Q: What does r2SCAN on HSE06 geometries give for interstitial oxygen in β-silicon nitride (charge -1, spin 1/2, about Cs symmetry, nucleus: Si with 4 N at 1.74 Å, 3.06 Å from the atom with the most spin) (remark: this charge is never the stable one; the isotropic part lacks core polarization)?
A: The isotropic hyperfine interaction with the ²⁹Si nucleus is -0.97 MHz and the anisotropic HF interaction constant b for ²⁹Si (defined by A∥ = a + 2b) is -0.54 MHz.

Task: estimate the ωB97M(2)//PBE0-D3(BJ) result for the gas-phase reaction NiBr2 + NH3 → NiBr(NH2) + HBr (remark: not checked against measurements; the saddle lies below the separated products; the barrier from the reactants' complex may be much higher).
Answer: one-step barrier height in enthalpy at 298 K with respect to the free reactants 91.7 kJ/mol

Q: What does PBEsol ΔSCF on r2SCAN+rVV10 geometries give for an O atom (in C5H8O2; bonded to H and C; donating an H bond to O) of reacted acetylacetone (enol) (turned into C6H11O2 (with CH3 from the slab, on Si)) on α-cristobalite SiO2(101) with 4.9 Si-CH3 per nm² (coverage 0.61 per nm²) (remark: its lab check passed, but had no case like this; other products may be lower)?
A: The O 1s XPS peak position on a binding-energy scale zeroed at the adsorbate-free surface's vacuum level and calibrated with one measured line is 537.73 eV and the XPS chemical shift of O 1s from the substrate component is 0.93 eV.

Q: What does PBEsol + defect scattering theory give for OsAl (Pm-3m) (remark: not checked against measurements; spin-orbit coupling would change it; it's magnetic in only some functionals)?
A: The dilute-limit residual resistivity increase per at.% of excess Os, off-stoichiometry accommodated by Os antisites on the Al sublattice is 6.42 μΩ cm.

Task: estimate the CCSD(T)//PBE0-D3(BJ) result for the gas-phase reaction SeH(nPr) → SeH + nPr.
Answer: bond dissociation enthalpy (BDE) at 298 K 264.2 kJ/mol

Q: What does r2SCAN-D4/SMD//B3LYP-D4 give for H3PO4 attack on a Ge(SiH3)(OH)2-SiH3 cluster representing SiGe with Ge–Si bond rupture in aqueous medium (direct reaction in 1 M etchant without forming an adduct, 3 extra explicit solvent waters) (remark: this method missed its lab check)?
A: The G_rel of the reactant complex (RC) at 25 °C, with the infinitely separated reactants set to zero is 5.5 kJ/mol, the Gibbs energy with respect to the infinitely separated reactants of the intermediate with the bond cleaved and a new group attached to the centre at 25 °C is 140.5 kJ/mol, the relative Gibbs energy of TS2 (2 H transfers, 25 °C, separated reactants = 0) is 135.6 kJ/mol and the ΔG of the product complex vs. separated reactants (25 °C) is -12.4 kJ/mol.

Q: What does BEEF-vdW on rev-vdW-DF2 geometries give for an ordered monolayer of the phosphonic acid C4H11O3P (R-PO(OH)2 → RPO3H* + ½ H2, R = butyl) on clean tantalum (110) surface (coverage 4.35 molecules nm⁻², 1 per surface cell) (remark: this kind of calculation missed its lab check; such changes were mostly too negative)?
A: The work function shift ΔΦ on coating is -2.43 eV.

Q: What does DD-PBE0 on HSE06 geometries give for interstitial indium in zincblende indium phosphide (F-43m) (charge +2, spin 1/2, about Td symmetry, nucleus: In with 4 P at 2.54 to 2.64 Å, 5.26 Å from the atom with the most spin, mean of 4 alike) (remark: the isotropic part lacks core polarization)?
A: The isotropic part of the ¹¹⁵In hyperfine interaction is 364 MHz and the b(¹¹⁵In) (A∥ = a + 2b) is 27.2 MHz.

Q: What does DFT (LDA) give for HfO2 in the tetragonal P42/nmc phase (in-plane lattice fixed to the polar phase's (101) plane at +1% biaxial strain, most stable orientation of this phase) (remark: not checked against measurements)?
A: The minimum pseudocubic lattice parameter is 5.008 Å, the length of the middle pseudocubic axis is 5.027 Å and the long-axis lattice parameter of the pseudocubic cell is 5.118 Å.

Q: What does ωB97M-V without VV10//ωB97X-D3(BJ) give for gaseous Bi(NMe2)3 (name: tris(dimethylamido)bismuth)?
A: The molecular dipole moment is 1.22 D.

Q: What does B3LYP-D4/C-PCM with 12 explicit outer waters give for [CoCl2(H2O)4] in water (octahedral coordination, spin quartet)?
A: The mean length of the Co–Cl bonds is 2.563 Å, the average Co–OH₂ bond length is 2.119 Å, the hydrogen-bond number NHB (donor: solute, acceptor: outer waters) is 8 and the number of HOH···solute hydrogen bonds from the outer waters is 8.

Q: What does DFT (PBEsol) give for SrTiO3 (perovskite, 8 f.u. cell, 2 Sn in place of Ti) (one quasi-random cell, stress-free, space group Cc) (remark: not checked against measurements)?
A: The calculated VBM–CBM gap is 2.20 eV.

Task: estimate the rev-vdW-DF2 result for CH3N(CH2)CH2* on Pt(111).
Answer: net Bader charge of the adsorbate 0.13 e, ΔWF on adsorption, 1.29 nm² per adsorbate -1.07 eV and highest adsorbate normal-mode frequency (harmonic approximation) 3051 cm-1

Q: What does ωB97M-V/SMD//B3LYP-D4 give for rupture of the silicon–oxygen bond of the low-k organosilicate model compound Si(CH3)3-OSiH3 by the combined action of H3PO4 and H3O⁺ in an aqueous medium (1 M pre-complexed etchant, +3 explicit H2O, direct reaction, no adduct formed) (remark: this method missed its lab check; the change with temperature is unreliable)?
A: The Gibbs free energy barrier at 80 °C (largest rise from the reactants or any preceding minimum) is 94.4 kJ/mol, the lg(k/s⁻¹) per bond from Eyring theory at 80 °C and c(preassociated etchant) = 1 mol/L is -1.1, the Gibbs free energy barrier at 160 °C (largest rise from the reactants or any preceding minimum) is 108.9 kJ/mol and the lg(k/s⁻¹) per bond from Eyring theory at 160 °C and c(preassociated etchant) = 1 mol/L is -0.2.

Task: estimate the RPBE//r2SCAN+rVV10 result for the reaction H2O(g) → O(surface) + H2(g) on Ru(10-10) slab, initially bare, with O surface coverage of 4.4 atoms per square nanometre (in-plane supercell area: 0.92 nm2) (remark: r2SCAN+rVV10 missed its lab check; r2SCAN+rVV10's magnetism here may be an artefact).
Answer: integral reaction energy at this coverage, averaged from zero coverage -0.06 eV

Task: estimate the detailed balance with unit sticking on r2SCAN+rVV10//rev-vdW-DF2 result for cyclo[CH(SiCl3)CHCHCHCH] adsorbed on Si-terminated TaSi2(10-12) (remark: the same calculation in rev-vdW-DF2 missed its lab check on binding energies).
Answer: common logarithm of the desorption rate coefficient k_des in s⁻¹ at 200 °C 4.1, common logarithm of the desorption rate coefficient k_des in s⁻¹ at 300 °C 6.7 and common logarithm of the desorption rate coefficient k_des in s⁻¹ at 400 °C 8.5